At the DFT-r2SCAN level, InGaAsSb (Ima2) shows an energy relative to the Pmm2 ordering of 1.736 meV/atom.
According to DFT-r2SCAN, ScBa$_2$TaO$_6$ (P4/mmm) (67% unlike-species pairs, P4/mmm ordering) has an energy relative to the Pmm2 ordering of -37.69 meV/atom.
According to rSCAN, BaSrTi$_2$O$_6$ (Amm2) (remark: doubtful: it includes the strain energy of another functional's geometry) has an energy relative to the Pmm2 ordering of 5.031 meV/atom.
According to PET-MAD-S 1.6 (machine-learned potential), ScInN2 (P4/mmm) has an energy relative to the Pmm2 ordering of 13.50 meV/atom.
At the GFN1-xTB (tight binding) level, W$_3$MoSe$_8$ (Cmcm) shows an energy relative to the Pmm2 ordering of 2.179 meV/atom.
According to PBE+D3, In$_2$PSb (P$\bar{4}$m2) (33% unlike-species pairs, P$\bar{4}$m2 ordering) (remark: doubtful: it includes the strain energy of another functional's geometry) has an energy relative to the Pmm2 ordering of -3.492 meV/atom.
According to GFN1-xTB (tight binding), Mo$_2$S$_3$Se (P2$_1$/m) (remark: doubtful: it relaxed to a cell whose proportions differ from the given one's by over 8%) has an energy relative to the Pmm2 ordering of 6.097 meV/atom.
According to PET-OMAD-S (machine-learned potential), InGaPSb (Ima2) has an energy relative to the Pmm2 ordering of 3.053 meV/atom.
At the MS2 level, Pb2ZrSnO6 (I4mm) (remark: doubtful: it includes the strain energy of another functional's geometry) shows an energy relative to the Pmm2 ordering of -12.96 meV/atom.
According to PBE+rVV10L, W2S3Se (P2/m) (remark: doubtful: it includes the strain energy of another functional's geometry) has an energy relative to the Pmm2 ordering of -1.387 meV/atom.
At the DFT-PBEsol level, Ga$_3$AlAs$_4$ (Fmm2) shows an energy relative to the Pmm2 ordering of 0.426 meV/atom.
According to DFT-r2SCAN, TaNb$_3$Sb$_4$ (Cm) (remark: doubtful: it includes the strain energy of another functional's geometry) has an energy relative to the Pmm2 ordering of -0.052 meV/atom.
At the rigid-ion Morse (force field) level, BaSrZr$_2$O$_6$ (Amm2) (remark: doubtful) shows an energy relative to the Pmm2 ordering of 0.293 meV/atom.
According to GFN1-xTB (tight binding), In$_4$P$_2$AsSb (P$\bar{4}$m2) has an energy relative to the Pmm2 ordering of -11.85 meV/atom.